| crystal | system | method | remark | Fermi level measured upward from the valence band edge for a 2D hole concentration of 10×10¹³ cm⁻² [meV] | Fermi level measured upward from the valence band edge for a 2D hole concentration of 3×10¹³ cm⁻² [meV] | Fermi level measured upward from the valence band edge for a 2D hole concentration of 1×10¹³ cm⁻² [meV] | Fermi level relative to the conduction band minimum at an electron density of 1×10¹³ cm⁻² [meV] | Fermi level relative to the conduction band minimum at an electron density of 3×10¹³ cm⁻² [meV] |
|---|---|---|---|---|---|---|---|---|
| CuInP2S6-type monolayer of CuGaP2Se6 in its polar form | the polar form is taken with its dipole pointing up, doped by two symmetric gates, carriers at 300 K, atoms held fixed | PBEsol with spin-orbit coupling | not checked against measurements; rough if the carriers fill a light pocket | -174 | -96 | -47 | 147 | 345 |